DFT results

Calculations on rhombohedral Ga2In3B2As7 (R3m, #160) with r²SCAN yield a ρ of 5.409 g cm⁻³, an average distance from each atom to its closest neighbor of 2.342 angstrom, a unit-cell edge length a of 3.975 angstrom, a c-axis lattice parameter of 69.34 angstrom and an average first-shell bond length around the As site of 2.429 angstrom. Calculations on orthorhombic CdHf2N (Cmcm, #63) with r²SCAN yield a ρ of 12.26 g cm⁻³, an average distance from each atom to its closest neighbor of 2.350 angstrom, a unit-cell edge length a of 3.235 angstrom, a cell length b of 17.95 angstrom, a c-axis lattice parameter of 4.510 angstrom and an average first-shell bond length around the Hf site of 2.241 angstrom. With r²SCAN, we obtain for hexagonal Ag3CaB (P-6m2, #187) a ρ of 6.733 g cm⁻³, an average distance from each atom to its closest neighbor of 2.530 angstrom, a unit-cell edge length a of 5.566 angstrom, a c-axis lattice parameter of 3.443 angstrom and an average distance from the Ag site to its 2 nearest neighbors of 2.359 angstrom. With r²SCAN, we obtain for orthorhombic Zr4C3O (Cmmm, #65) a ρ of 6.744 g cm⁻³, an average distance from each atom to its closest neighbor of 2.317 angstrom, a unit-cell edge length a of 6.647 angstrom, a cell length b of 9.348 angstrom, a c-axis lattice parameter of 3.304 angstrom and an average distance from the Zr site to its 6 nearest neighbors of 2.342 angstrom. With r²SCAN, we obtain for triclinic LiCaBO3 (lithium calcium borate) (P-1, #2) a ρ of 2.647 g cm⁻³, an average distance from each atom to its closest neighbor of 1.612 angstrom, a unit-cell edge length a of 5.003 angstrom, a cell length b of 5.199 angstrom, a c-axis lattice parameter of 6.265 angstrom and an average distance from the Ca site to its 5 nearest neighbors of 2.365 angstrom. Calculations on orthorhombic GaCuRhMg (Pmmm, #47) with r²SCAN yield a ρ of 7.779 g cm⁻³, an average distance from each atom to its closest neighbor of 2.617 angstrom, a unit-cell edge length a of 3.213 angstrom, a cell length b of 4.131 angstrom, a c-axis lattice parameter of 4.189 angstrom and an average distance from the Ga site to its 12 nearest neighbors of 2.733 angstrom. Calculations on hexagonal MoS3 (molybdenum trisulfide) (P63, #173) with r²SCAN yield a ρ of 3.755 g cm⁻³, an average distance from each atom to its closest neighbor of 2.195 angstrom, a unit-cell edge length a of 6.025 angstrom, a c-axis lattice parameter of 5.407 angstrom and an average first-shell bond length around the S site of 2.195 angstrom. Calculations on monoclinic NaSbOCl4 (C2/m, #12) with rVV10 yield a ρ of 3.149 g cm⁻³, an average distance from each atom to its closest neighbor of 2.380 angstrom, a unit-cell edge length a of 12.42 angstrom, a cell length b of 3.910 angstrom, a c-axis lattice parameter of 6.938 angstrom and a conventional-cell β of 108.8 °. With PBEsol, we obtain for trigonal YCaAgF6 (P3, #143) a ρ of 5.200 g cm⁻³, an average distance from each atom to its closest neighbor of 2.307 angstrom, a unit-cell edge length a of 6.098 angstrom, a c-axis lattice parameter of 3.479 angstrom and an average distance from the Ag site to its 6 nearest neighbors of 2.546 angstrom. With r²SCAN, we obtain for V2NbC2 (C2/c) a ρ of 6.487 g cm⁻³, an average distance from each atom to its closest neighbor of 2.021 angstrom, a unit-cell edge length a of 5.228 angstrom, a cell length b of 8.790 angstrom, a c-axis lattice parameter of 5.222 angstrom and a conventional-cell β of 111.0 °. Calculations on monoclinic CuPtNb2 (C2/m, #12) with r²SCAN yield a ρ of 11.87 g cm⁻³, an average distance from each atom to its closest neighbor of 2.772 angstrom and an average distance d_avg from Cu to the 12 nearest atoms of 2.802 angstrom. Calculations on orthorhombic Sn2HfGeO8 (Cmm2, #35) with r²SCAN yield a ρ of 7.420 g cm⁻³, an average distance from each atom to its closest neighbor of 1.968 angstrom, a unit-cell edge length a of 6.621 angstrom, a cell length b of 6.662 angstrom, a c-axis lattice parameter of 6.256 angstrom and an average distance from the Sn site to its 6 nearest neighbors of 2.065 angstrom.